Calculated properties

Within r2SCAN+D3(BJ), zinc incorporated on the gallium sublattice (ZnGa) (site 1 of 2) in monoclinic InGa2Al2As5 in Cm (1/6 substitution) (remark: doubtful: it includes the strain energy of another functional's geometry) is found to have a substitution energy of 0.71 eV.
Oxygen incorporated on the nitrogen sublattice (ON) (site 1 of 8) in monoclinic ordered Si2.5Ge0.5N4 in Pm (1/16 substitution) was studied in MACE-MPA-0+D3(BJ) (machine-learned potential), where its substitution energy equals -1.86 eV.